Simulation summary

Crystal; Case; Functional; Remark; Lower bound on log10(r_uptake on Ru(0001) / r_uptake on SiOCH) at 150 °C; Lower bound on log10(r_uptake on Ru(0001) / r_uptake on SiOCH) at 250 °C; Lower bound on log10(r_uptake on Ru(0001) / r_uptake on SiOCH) at 350 °C; Upper bound of log_10(r_Ru(0001)/r_SiOCH), r = uptake rate, at 150 °C; Upper bound of log_10(r_Ru(0001)/r_SiOCH), r = uptake rate, at 250 °C; Upper bound of log_10(r_Ru(0001)/r_SiOCH), r = uptake rate, at 350 °C
bare Ru(0001) versus methylated amorphous SiO2 (a model of SiOCH), with 2.8 Si-CH3 and 1.4 OH per nm²; "initial uptake of tricarbonyl(1,3-cyclohexadiene)ruthenium after the inhibitor trimethoxy(propyl)silane (100 Pa; a layer with a one-molecule gap in each cell wherever it stays), precursor at 10 Pa"; transition-state theory on r2SCAN+rVV10 (no better than guessing on published processes); "this method missed its lab check on sticking probabilities; first steps on ideal surfaces, not a film's selectivity; one patch of a glass that a learned potential made; the limits are for a further step that takes 1 s or no time; the slab may have a lower form; this approach missed its lab check on selectivity; uptake on Ru(0001) may be too high"; 14.6; 13.1; 12.0; 15.6; 15.1; 13.5